Relaxed structures from a DFT study of O on P's site at the P core of the Lomer edge dislocation in GaP (F-43m)

They can include metastable forms and reference structures, such as a clean host or a free molecule. Learned potentials proposed many of the starting structures, and made any amorphous part.

The defect in the dipole's cell (Ga280OP279, charge +1), relaxed in r2SCAN:
560
Lattice="19.1433 -19.3605 -1.9294 19.1434 19.3605 1.9258 0 0 15.4207" pbc="T T T"
Ga 19.195 -17.295 -0.007
P 17.392 -15.86 -0.007
P 21.207 -15.911 -0.008
Ga 19.671 -11.766 -0.007
Ga 23.508 -11.793 -0.005
Ga 15.914 -11.687 -0.005
Ga 12.146 -11.537 -0.001
P 21.605 -10.378 -0.005
P 25.5 -10.438 -0.003
P 10.208 -10.273 0
P 14.074 -10.279 -0.007
P 17.821 -10.342 -0.007
Ga 8.287 -6.433 0
Ga 12.123 -6.432 -0.006
Ga 15.877 -6.321 -0.01
Ga 19.602 -6.227 -0.006
Ga 23.474 -6.175 0.008
Ga 27.392 -6.084 0.007
Ga 31.323 -6.098 0.004
P 10.206 -5.18 -0.001
P 6.46 -5.033 0.003
P 13.953 -5.032 -0.007
P 17.659 -4.849 -0.005
P 21.469 -4.824 -0.004
P 33.362 -4.769 -0.005
P 25.373 -4.715 0.025
P 29.358 -4.609 0.02
Ga 8.986 -1.205 0.002
Ga 11.416 -1.209 -0.003
Ga 5.325 -0.791 0
Ga 15.087 -0.796 -0.002
Ga 1.476 -0.714 -0.001
Ga 18.938 -0.716 -0.001
Ga 22.824 -0.66 0.002
Ga 35.878 -0.669 0.001
Ga 26.789 -0.561 0.002
Ga 31.92 -0.576 0.015
P 18.858 -18.641 1.923
Ga 17.601 -14.505 1.922
Ga 21.415 -14.544 1.922
P 23.422 -13.193 1.922
P 19.558 -13.131 1.921
P 15.838 -13.007 1.922
Ga 10.208 -8.984 1.925
Ga 14.071 -8.99 1.922
Ga 17.831 -9.004 1.92
Ga 21.615 -8.987 1.923
Ga 25.498 -9.002 1.925
Ga 29.353 -9.01 1.926
P 8.273 -7.719 1.929
P 12.143 -7.719 1.923
P 15.944 -7.635 1.92
P 19.694 -7.593 1.923
P 23.542 -7.592 1.926
P 27.425 -7.535 1.928
Ga 10.198 -3.906 1.926
Ga 6.566 -3.726 1.932
Ga 13.843 -3.724 1.919
Ga 17.466 -3.493 1.923
Ga 21.284 -3.453 1.922
Ga 33.502 -3.371 1.921
P 11.953 -2.451 1.926
P 8.452 -2.445 1.927
P 4.921 -2.129 1.928
P 15.495 -2.133 1.926
P 19.274 -2.064 1.927
P 23.124 -2.019 1.931
P 35.591 -2.035 1.926
Ga 7.873 1.835 1.925
Ga 12.532 1.827 1.927
Ga 3.906 2.019 1.923
Ga 16.501 2.014 1.926
Ga 20.353 2.065 1.923
Ga 24.118 2.147 1.922
Ga 34.556 2.125 1.93
P 10.205 2.99 1.926
P 6.008 3.334 1.923
P 14.4 3.326 1.929
P 18.343 3.446 1.928
P 22.147 3.511 1.923
P 32.929 3.734 1.932
P 25.743 3.755 1.941
Ga 8.274 7.434 1.926
Ga 12.139 7.431 1.927
Ga 16.048 7.559 1.929
Ga 19.886 7.589 1.928
Ga 23.638 7.683 1.925
Ga 27.41 7.829 1.932
P 10.207 8.901 1.927
P 14.058 8.914 1.928
P 17.954 8.971 1.928
P 21.731 9.021 1.928
P 25.482 9.085 1.928
Ga 23.68 13.038 1.929
Ga 19.963 13.129 1.925
Ga 16.111 13.151 1.923
P 18.097 14.527 1.923
P 21.902 14.512 1.926
Ga 25.258 -3.287 1.959
Ga 29.397 -3.143 1.951
P 31.621 -1.912 1.951
P 27.166 -1.781 1.999
P 29.342 3.993 2.011
Ga 31.023 2.442 2.076
Ga 27.647 2.473 2.172
Ga 19.671 -11.766 3.849
Ga 15.913 -11.687 3.849
Ga 12.146 -11.536 3.85
P 17.821 -10.342 3.849
Ga 15.877 -6.321 3.848
P 13.953 -5.032 3.849
P 34.197 0.775 3.85
P 30.439 1.081 3.85
Ga 33.052 5.057 3.85
Ga 18.288 15.9 3.85
Ga 19.194 -17.295 3.853
P 17.391 -15.86 3.852
P 21.207 -15.911 3.85
Ga 23.508 -11.794 3.85
P 21.605 -10.379 3.85
P 25.501 -10.439 3.851
P 10.208 -10.273 3.852
P 14.074 -10.279 3.852
Ga 8.287 -6.433 3.857
Ga 12.123 -6.432 3.851
Ga 19.602 -6.226 3.851
Ga 23.468 -6.181 3.851
Ga 27.395 -6.086 3.852
Ga 31.33 -6.099 3.853
P 10.207 -5.18 3.855
P 6.461 -5.032 3.86
P 17.658 -4.848 3.852
P 21.468 -4.823 3.852
P 33.366 -4.768 3.852
P 25.368 -4.732 3.852
P 29.365 -4.616 3.852
Ga 8.988 -1.21 3.857
Ga 11.416 -1.214 3.853
Ga 5.341 -0.792 3.856
Ga 15.074 -0.797 3.853
Ga 1.516 -0.716 3.854
Ga 18.903 -0.718 3.854
Ga 22.73 -0.674 3.854
Ga 35.973 -0.677 3.851
Ga 32.071 -0.487 3.85
Ga 26.679 -0.255 3.853
P 7.44 0.511 3.853
P 12.974 0.502 3.857
P 3.551 0.672 3.852
P 16.865 0.668 3.857
P 20.703 0.724 3.855
P 24.475 0.819 3.854
O 27.453 1.518 3.854
Ga 10.205 4.464 3.854
Ga 6.166 4.723 3.852
Ga 14.242 4.717 3.857
Ga 18.136 4.812 3.857
Ga 21.948 4.861 3.856
Ga 25.629 5.086 3.854
Ga 29.358 5.342 3.851
P 8.253 5.983 3.853
P 12.158 5.98 3.856
P 16.131 6.16 3.858
P 19.993 6.226 3.858
P 23.702 6.371 3.856
P 27.415 6.547 3.853
P 31.291 6.55 3.85
Ga 14.068 10.349 3.855
Ga 17.951 10.359 3.856
Ga 21.727 10.356 3.858
Ga 25.484 10.375 3.856
P 16.029 11.749 3.854
P 23.612 11.726 3.858
P 12.142 11.816 3.856
P 19.866 11.763 3.855
Ga 22.096 15.868 3.854
P 20.29 17.295 3.853
Ga 27.645 2.475 5.534
Ga 31.022 2.441 5.625
Ga 25.258 -3.287 5.746
P 27.167 -1.782 5.706
P 29.342 3.994 5.693
P 18.801 -18.643 5.777
Ga 17.595 -14.507 5.777
Ga 21.411 -14.545 5.778
P 23.419 -13.193 5.778
P 19.553 -13.133 5.778
P 15.828 -13.013 5.774
Ga 10.207 -8.987 5.779
Ga 14.071 -8.99 5.779
Ga 17.83 -9.004 5.777
Ga 21.614 -8.987 5.777
Ga 25.497 -9.002 5.778
Ga 29.353 -9.01 5.779
P 8.274 -7.72 5.785
P 12.142 -7.72 5.779
P 15.943 -7.636 5.778
P 19.693 -7.593 5.779
P 23.541 -7.592 5.776
P 27.425 -7.535 5.777
Ga 10.198 -3.907 5.783
Ga 6.566 -3.726 5.79
Ga 13.843 -3.724 5.777
Ga 17.465 -3.495 5.781
Ga 21.284 -3.453 5.783
Ga 33.502 -3.37 5.782
Ga 29.397 -3.143 5.753
P 11.952 -2.451 5.785
P 8.453 -2.446 5.785
P 4.921 -2.13 5.782
P 15.495 -2.133 5.782
P 19.273 -2.065 5.781
P 23.123 -2.019 5.776
P 35.591 -2.035 5.776
P 31.62 -1.911 5.751
Ga 7.873 1.834 5.782
Ga 12.532 1.827 5.785
Ga 3.905 2.019 5.782
Ga 16.501 2.014 5.785
Ga 20.353 2.066 5.787
Ga 24.118 2.147 5.788
Ga 34.555 2.124 5.769
P 10.205 2.99 5.783
P 6.008 3.334 5.78
P 14.4 3.326 5.786
P 18.343 3.446 5.786
P 22.147 3.511 5.789
P 32.928 3.734 5.768
P 25.742 3.757 5.767
Ga 8.274 7.433 5.782
Ga 12.139 7.431 5.783
Ga 16.049 7.559 5.785
Ga 19.886 7.59 5.787
Ga 23.639 7.683 5.786
Ga 27.41 7.829 5.774
P 10.208 8.9 5.782
P 14.059 8.914 5.784
P 17.955 8.971 5.786
P 21.732 9.021 5.787
P 25.482 9.085 5.784
Ga 23.68 13.039 5.787
Ga 19.964 13.13 5.784
Ga 16.113 13.152 5.783
P 18.099 14.53 5.782
P 21.903 14.513 5.783
P 28.227 1.297 7.591
Ga 29.325 5.26 7.629
Ga 19.175 -17.299 7.705
P 17.37 -15.867 7.704
P 21.193 -15.914 7.705
Ga 19.667 -11.767 7.705
Ga 23.506 -11.794 7.705
Ga 15.907 -11.692 7.701
Ga 12.13 -11.565 7.686
P 21.602 -10.379 7.704
P 25.499 -10.438 7.705
P 10.208 -10.28 7.704
P 14.059 -10.297 7.697
P 17.815 -10.345 7.703
Ga 8.288 -6.436 7.714
Ga 12.122 -6.435 7.708
Ga 15.874 -6.324 7.707
Ga 19.601 -6.227 7.707
Ga 23.473 -6.174 7.695
Ga 27.392 -6.084 7.697
Ga 31.323 -6.097 7.701
P 10.207 -5.182 7.712
P 6.462 -5.034 7.717
P 13.952 -5.034 7.706
P 17.657 -4.851 7.709
P 21.468 -4.824 7.709
P 33.362 -4.768 7.709
P 25.373 -4.715 7.679
P 29.358 -4.608 7.684
Ga 8.985 -1.206 7.714
Ga 11.416 -1.21 7.709
Ga 5.324 -0.791 7.711
Ga 15.087 -0.795 7.709
Ga 1.475 -0.713 7.708
Ga 18.938 -0.715 7.708
Ga 22.824 -0.659 7.704
Ga 35.878 -0.668 7.7
Ga 26.791 -0.564 7.704
Ga 31.918 -0.577 7.688
P 7.43 0.509 7.708
P 12.982 0.501 7.713
P 3.527 0.67 7.707
P 16.885 0.667 7.711
P 20.754 0.719 7.709
P 24.641 0.798 7.701
P 34.057 0.787 7.697
P 30.464 1.287 7.659
Ga 10.205 4.464 7.711
Ga 6.164 4.723 7.708
Ga 14.244 4.717 7.713
Ga 18.14 4.812 7.715
Ga 21.952 4.858 7.717
Ga 25.655 5.068 7.696
Ga 33.037 5.054 7.685
P 8.252 5.982 7.71
P 12.159 5.98 7.712
P 16.134 6.16 7.714
P 19.998 6.225 7.716
P 23.719 6.353 7.707
P 27.427 6.534 7.69
P 31.251 6.509 7.678
Ga 14.068 10.349 7.711
Ga 17.952 10.36 7.714
Ga 21.728 10.355 7.716
Ga 25.486 10.373 7.712
P 16.03 11.749 7.712
P 23.614 11.725 7.715
P 12.143 11.817 7.708
P 19.867 11.763 7.713
Ga 18.288 15.901 7.713
Ga 22.096 15.868 7.713
P 20.291 17.295 7.707
P 18.793 -18.644 9.634
Ga 17.589 -14.512 9.633
Ga 21.407 -14.546 9.632
P 23.416 -13.193 9.632
P 19.549 -13.135 9.632
P 15.829 -13.011 9.632
Ga 10.209 -8.998 9.636
Ga 14.059 -9.011 9.632
Ga 17.827 -9.007 9.631
Ga 21.615 -8.984 9.629
Ga 25.496 -9 9.631
Ga 29.351 -9.009 9.632
P 8.277 -7.727 9.64
P 12.14 -7.727 9.634
P 15.932 -7.649 9.631
P 19.69 -7.595 9.634
P 23.542 -7.586 9.626
P 27.422 -7.532 9.627
Ga 10.197 -3.905 9.637
Ga 6.563 -3.723 9.644
Ga 13.842 -3.722 9.63
Ga 17.469 -3.491 9.634
Ga 21.29 -3.448 9.634
Ga 25.233 -3.352 9.63
Ga 33.482 -3.366 9.633
Ga 29.365 -3.206 9.631
P 8.451 -2.444 9.64
P 11.952 -2.449 9.64
P 4.914 -2.13 9.638
P 15.498 -2.133 9.637
P 19.28 -2.064 9.636
P 23.141 -2.023 9.633
P 35.565 -2.03 9.632
P 27.158 -1.911 9.633
P 31.558 -1.919 9.631
Ga 7.867 1.834 9.637
Ga 12.537 1.827 9.639
Ga 3.893 2.018 9.636
Ga 16.514 2.013 9.639
Ga 20.377 2.061 9.638
Ga 24.166 2.114 9.632
Ga 34.529 2.111 9.625
Ga 30.988 2.542 9.603
Ga 27.701 2.553 9.574
P 10.204 2.989 9.638
P 6 3.333 9.635
P 14.408 3.325 9.641
P 18.359 3.442 9.64
P 22.182 3.493 9.639
P 25.757 3.758 9.628
P 32.933 3.751 9.626
P 29.347 4.1 9.615
Ga 8.273 7.434 9.636
Ga 12.14 7.431 9.638
Ga 16.051 7.559 9.641
Ga 19.89 7.588 9.643
Ga 23.648 7.671 9.637
Ga 27.42 7.812 9.623
P 10.207 8.901 9.636
P 14.06 8.914 9.639
P 17.957 8.97 9.642
P 21.74 9.013 9.641
P 25.491 9.073 9.634
Ga 23.682 13.037 9.645
Ga 19.964 13.129 9.642
Ga 16.111 13.152 9.641
P 18.098 14.528 9.64
P 21.904 14.511 9.64
Ga 19.175 -17.299 11.562
P 17.37 -15.867 11.561
P 21.193 -15.914 11.56
Ga 19.67 -11.764 11.558
Ga 23.507 -11.791 11.559
Ga 15.908 -11.693 11.563
Ga 12.13 -11.565 11.584
P 21.605 -10.374 11.559
P 25.499 -10.434 11.561
P 10.208 -10.281 11.569
P 14.059 -10.298 11.568
P 17.816 -10.345 11.559
Ga 8.287 -6.435 11.565
Ga 12.122 -6.435 11.559
Ga 15.874 -6.324 11.554
Ga 19.601 -6.225 11.56
Ga 23.462 -6.192 11.561
Ga 27.386 -6.103 11.562
Ga 31.323 -6.109 11.563
P 10.206 -5.181 11.564
P 6.46 -5.033 11.569
P 13.951 -5.033 11.558
P 17.656 -4.85 11.56
P 21.469 -4.822 11.562
P 33.351 -4.763 11.562
P 25.36 -4.749 11.562
P 29.355 -4.637 11.563
Ga 8.986 -1.203 11.569
Ga 11.415 -1.207 11.565
Ga 5.32 -0.791 11.566
Ga 15.089 -0.795 11.563
Ga 1.469 -0.713 11.564
Ga 18.943 -0.715 11.564
Ga 22.83 -0.666 11.564
Ga 35.871 -0.67 11.561
Ga 26.789 -0.566 11.563
Ga 31.917 -0.573 11.562
P 7.427 0.509 11.563
P 12.984 0.501 11.568
P 3.522 0.67 11.562
P 16.889 0.666 11.567
P 20.762 0.716 11.565
P 24.65 0.79 11.564
P 34.05 0.786 11.56
P 28.225 1.304 11.563
P 30.462 1.292 11.561
Ga 10.205 4.464 11.565
Ga 6.161 4.723 11.562
Ga 14.246 4.716 11.568
Ga 18.147 4.809 11.568
Ga 21.966 4.847 11.566
Ga 25.664 5.067 11.564
Ga 33.036 5.061 11.56
Ga 29.344 5.326 11.562
P 8.251 5.983 11.564
P 12.16 5.98 11.566
P 16.138 6.158 11.568
P 20.008 6.218 11.568
P 23.726 6.35 11.566
P 27.421 6.55 11.563
P 31.274 6.542 11.56
Ga 14.066 10.35 11.564
Ga 17.952 10.36 11.569
Ga 21.732 10.351 11.569
Ga 25.492 10.361 11.567
P 16.029 11.749 11.568
P 23.62 11.717 11.569
P 12.14 11.818 11.56
P 19.87 11.76 11.568
Ga 18.272 15.908 11.564
Ga 22.087 15.871 11.566
P 20.277 17.296 11.562
P 18.801 -18.644 13.49
Ga 17.596 -14.506 13.487
Ga 21.411 -14.544 13.486
P 23.42 -13.191 13.486
P 19.554 -13.131 13.485
P 15.829 -13.013 13.491
Ga 10.207 -8.987 13.493
Ga 14.071 -8.991 13.485
Ga 17.831 -9.004 13.485
Ga 21.617 -8.985 13.491
Ga 25.496 -9.001 13.492
Ga 29.351 -9.009 13.492
P 8.274 -7.721 13.493
P 12.142 -7.721 13.489
P 15.943 -7.636 13.484
P 19.693 -7.593 13.487
P 23.543 -7.586 13.497
P 27.423 -7.533 13.497
Ga 10.197 -3.905 13.491
Ga 6.563 -3.724 13.497
Ga 13.842 -3.723 13.484
Ga 17.469 -3.493 13.488
Ga 21.29 -3.448 13.49
Ga 25.233 -3.352 13.495
Ga 33.481 -3.366 13.492
Ga 29.365 -3.205 13.494
P 11.952 -2.45 13.493
P 8.451 -2.445 13.494
P 4.915 -2.13 13.492
P 15.498 -2.133 13.491
P 19.279 -2.066 13.491
P 23.14 -2.023 13.494
P 35.565 -2.03 13.491
P 27.158 -1.911 13.494
P 31.559 -1.919 13.494
Ga 7.867 1.834 13.491
Ga 12.537 1.827 13.494
Ga 3.893 2.018 13.49
Ga 16.514 2.013 13.493
Ga 20.377 2.06 13.493
Ga 24.166 2.115 13.496
Ga 34.529 2.111 13.494
Ga 30.988 2.543 13.519
P 10.204 2.989 13.492
P 6 3.333 13.489
P 14.408 3.325 13.496
P 18.359 3.442 13.495
P 22.182 3.493 13.494
P 25.757 3.758 13.5
P 32.933 3.751 13.495
P 29.347 4.1 13.509
Ga 8.272 7.436 13.491
Ga 12.138 7.433 13.492
Ga 16.049 7.56 13.494
Ga 19.89 7.587 13.493
Ga 23.649 7.67 13.496
Ga 27.42 7.812 13.504
P 10.206 8.904 13.492
P 14.058 8.916 13.493
P 17.958 8.968 13.493
P 21.741 9.011 13.495
P 25.491 9.072 13.498
Ga 23.68 13.038 13.494
Ga 19.959 13.132 13.493
Ga 16.105 13.156 13.493
P 18.092 14.533 13.491
P 21.9 14.512 13.492
Ga 27.701 2.554 13.551
P 7.43 0.509 15.418
P 12.982 0.501 15.423
P 3.527 0.67 15.418
P 16.885 0.666 15.422
P 20.754 0.718 15.421
P 24.64 0.798 15.428
P 34.058 0.787 15.423
Ga 10.205 4.465 15.418
Ga 6.164 4.724 15.416
Ga 14.243 4.717 15.421
Ga 18.14 4.811 15.42
Ga 21.953 4.858 15.416
Ga 25.656 5.067 15.433
Ga 33.038 5.054 15.435
P 8.252 5.984 15.418
P 12.158 5.981 15.42
P 16.133 6.16 15.422
P 19.998 6.224 15.42
P 23.719 6.351 15.426
P 27.427 6.533 15.437
P 31.252 6.509 15.443
Ga 14.066 10.35 15.422
Ga 17.951 10.359 15.42
Ga 21.727 10.355 15.42
Ga 25.485 10.373 15.42
P 16.028 11.748 15.418
P 23.614 11.724 15.421
P 12.139 11.818 15.424
P 19.866 11.762 15.418
Ga 18.272 15.907 15.419
Ga 22.088 15.87 15.419
P 20.277 17.296 15.418
P 28.227 1.297 15.534
P 30.465 1.287 15.463
Ga 29.326 5.26 15.495
